Calculated properties

We ran CCSD(T)//ωB97X-D3(BJ) on the process O2CH(g) + e⁻ → HCO(g) + O⁺(g) + 2e⁻ (parent molecule: the neutral radical of the formato ligand) (remark: not checked against measurements) and found that its thermodynamic threshold energy at 0 K is 17.63 eV. We ran ωB97M-V//ωB97X-D3(BJ) on OH⁻ formation from Pt(OH)2 by gas-phase DEA with loss of neutral Pt(OH) (remark: not checked against measurements; a ground state's spin is unsure) and found that its thermodynamic threshold energy at 0 K is 1.78 eV. We ran B2GP-PLYP-D3(BJ)//ωB97X-D3(BJ) on the gas-phase ion-pair formation e⁻ + SiEt(NMe2) → Si(NMe2)⁺ + C2H5⁻ + e⁻ (remark: not checked against measurements) and found that its thermodynamic threshold energy at 0 K is 9.48 eV. We ran PBE0-D3(BJ)//ωB97X-D3(BJ) on the gas-phase ion-pair formation e⁻ + HfCl(NMe2)2 → HfCl(NMe2)⁺ + NMe2⁻ + e⁻ (remark: not checked against measurements) and found that its thermodynamic threshold energy at 0 K is 9.91 eV. We ran CCSD(T)//ωB97X-D3(BJ) on the gas-phase dissociative ionization e⁻ + NEt → C2H5 + N⁺ + 2 e⁻ (parent molecule: ethylnitrene) (remark: not checked against measurements) and found that its thermodynamic threshold energy at 0 K is 17.49 eV. When the gas-phase dissociative ionization e⁻ + SnCl3(StBu) → SnCl3 + StBu⁺ (rearranged) + 2 e⁻ is calculated with PBE0-D3(BJ)//ωB97X-D3(BJ) (remark: not checked against measurements), the thermodynamic threshold energy at 0 K is 9.08 eV. When the gas-phase DEA reaction ZnFI + e⁻ → ZnI + F⁻ is calculated with ωB97M-V//ωB97X-D3(BJ) (remark: not checked against measurements), the thermodynamic threshold energy at 0 K is 1.76 eV. When the gas-phase dissociative ionization e⁻ + Zn(OtBu)2 → Zn(OtBu) + OtBu⁺ (rearranged) + 2 e⁻ is calculated with PBE0-D3(BJ)//ωB97X-D3(BJ) (remark: not checked against measurements), the thermodynamic threshold energy at 0 K is 9.43 eV. We ran ωB97M-V//ωB97X-D3(BJ) on the gas-phase DEA reaction InHI + e⁻ → InH + I⁻ (remark: not checked against measurements) and found that its thermodynamic threshold energy at 0 K is -1.39 eV. When the gas-phase dissociative electron attachment e⁻ + AlPhCl2 → AlCl2⁻ + Ph is calculated with CCSD(T)//ωB97X-D3(BJ) (remark: not checked against measurements), the thermodynamic threshold energy at 0 K is 1.74 eV. When the gas-phase ion-pair formation e⁻ + SnMe3(OSiMe3) → SnMe3⁺ + OSiMe3⁻ + e⁻ is calculated with B2GP-PLYP-D3(BJ)//ωB97X-D3(BJ) (remark: not checked against measurements), the thermodynamic threshold energy at 0 K is 7.78 eV. When the gas-phase dissociative electron attachment e⁻ + Ti(SiMe3)Cl3 → Ti(SiMe3)Cl2 + Cl⁻ is calculated with r2SCAN-D4//ωB97X-D3(BJ) (remark: not checked against measurements), the thermodynamic threshold energy at 0 K is 1.15 eV. We ran ωB97M-V//ωB97X-D3(BJ) on the gas-phase dissociative ionization e⁻ + SnCl2(OMe) → SnCl(OMe)⁺ + Cl + 2 e⁻ (remark: not checked against measurements) and found that its thermodynamic threshold energy at 0 K is 11.08 eV. When the gas-phase dissociative ionization e⁻ + ZrCl(OMe)3 → ZrCl(OMe)2⁺ + OCH3 + 2 e⁻ is calculated with B2GP-PLYP-D3(BJ)//ωB97X-D3(BJ) (remark: not checked against measurements), the thermodynamic threshold energy at 0 K is 11.39 eV. We ran B2GP-PLYP-D3(BJ)//ωB97X-D3(BJ) on the formation of the SbH2⁺/SH⁻ ion pair in electron collisions with free SbH2(SH) molecules (remark: not checked against measurements) and found that its thermodynamic threshold energy at 0 K is 8.90 eV. We ran ωB97M-V//ωB97X-D3(BJ) on the gas-phase ion-pair formation e⁻ + Ti(OMe)4(OH2) → Ti(OMe)3(OH2)⁺ + OCH3⁻ + e⁻ (remark: not checked against measurements) and found that its thermodynamic threshold energy at 0 K is 7.71 eV. We ran PBE0-D3(BJ)//ωB97X-D3(BJ) on the gas-phase dissociative ionization e⁻ + MoCpCl → MoCl + Cp⁺ + 2 e⁻ (remark: not checked against measurements) and found that its thermodynamic threshold energy at 0 K is 11.98 eV. When the gas-phase DEA reaction RuF2(OH) + e⁻ → RuF(OH) + F⁻ is calculated with r2SCAN-D4//ωB97X-D3(BJ) (remark: not checked against measurements), the thermodynamic threshold energy at 0 K is 0.56 eV. When the gas-phase dissociative electron attachment e⁻ + Et2S2 → CH3CHSSCH2CH3⁻ + H (parent molecule: diethyl disulfide) is calculated with r2SCAN-D4//ωB97X-D3(BJ) (remark: not checked against measurements), the thermodynamic threshold energy at 0 K is 2.21 eV. When the gas-phase dissociative ionization e⁻ + AlCl2(OMe) → AlCl(OMe)⁺ + Cl + 2 e⁻ is calculated with CCSD(T)//ωB97X-D3(BJ) (remark: not checked against measurements), the thermodynamic threshold energy at 0 K is 12.34 eV. We ran ωB97M-V//ωB97X-D3(BJ) on the process CoFCl(g) + e⁻ → CoCl(g) + F⁺(g) + 2e⁻ (remark: not checked against measurements) and found that its thermodynamic threshold energy at 0 K is 22.39 eV. When the gas-phase dissociative electron attachment e⁻ + PO2Cl → POCl⁻ + O is calculated with PBE0-D3(BJ)//ωB97X-D3(BJ) (remark: not checked against measurements), the thermodynamic threshold energy at 0 K is 3.38 eV. When the gas-phase ion-pair formation e⁻ + dmbd → CH3CCH2⁺ + CH3CCH2⁻ + e⁻ (parent molecule: 2,3-dimethyl-1,3-butadiene) is calculated with r2SCAN-D4//ωB97X-D3(BJ) (remark: not checked against measurements), the thermodynamic threshold energy at 0 K is 11.34 eV. We ran ωB97M-V//ωB97X-D3(BJ) on the gas-phase ion-pair formation e⁻ + Hf(OiPr)2 → Hf(OiPr)⁺ + OiPr⁻ + e⁻ (remark: not checked against measurements) and found that its thermodynamic threshold energy at 0 K is 9.44 eV. When the gas-phase dissociative electron attachment e⁻ + ZnEt(nBu) → Zn(nBu) + C2H5⁻ is calculated with B2GP-PLYP-D3(BJ)//ωB97X-D3(BJ) (remark: not checked against measurements), the thermodynamic threshold energy at 0 K is 3.12 eV. When the gas-phase dissociative ionization e⁻ + AlMe2(PH3) → AlMe(PH3)⁺ + CH3 + 2 e⁻ is calculated with r2SCAN-D4//ωB97X-D3(BJ) (remark: not checked against measurements), the thermodynamic threshold energy at 0 K is 8.73 eV. When SiCl(OH2)⁺ formation from gas-phase SiCl2(OH2) (e⁻ + SiCl2(OH2) → SiCl(OH2)⁺ + Cl + 2e⁻) is calculated with B2GP-PLYP-D3(BJ)//ωB97X-D3(BJ) (remark: not checked against measurements), the thermodynamic threshold energy at 0 K is 10.60 eV. When the gas-phase dissociative electron attachment e⁻ + MgCl(NEt2) → Mg(NEt2)⁻ + Cl is calculated with PBE0-D3(BJ)//ωB97X-D3(BJ) (remark: not checked against measurements), the thermodynamic threshold energy at 0 K is 3.79 eV. We ran ωB97M-V//ωB97X-D3(BJ) on the gas-phase dissociative electron attachment e⁻ + HfCl3(NHMe) → HfCl3⁻ + NHMe (remark: not checked against measurements) and found that its thermodynamic threshold energy at 0 K is 3.08 eV. When the gas-phase dissociative ionization e⁻ + 1,4-C6H4(NH2)2 → C6H7N2 (SMILES [NH]c1ccc(N)cc1) + H⁺ + 2 e⁻ (parent molecule: 1,4-diaminobenzene) is calculated with CCSD(T)//ωB97X-D3(BJ), the thermodynamic threshold energy at 0 K is 17.28 eV. When the gas-phase dissociative ionization e⁻ + pyrazine → C4H3N2⁺ (SMILES [c]1cnccn1) + H + 2 e⁻ is calculated with r2SCAN-D4//ωB97X-D3(BJ), the thermodynamic threshold energy at 0 K is 12.28 eV. When the gas-phase DEA reaction PO2I + e⁻ → POI + O⁻ is calculated with r2SCAN-D4//ωB97X-D3(BJ) (remark: not checked against measurements), the thermodynamic threshold energy at 0 K is 3.65 eV.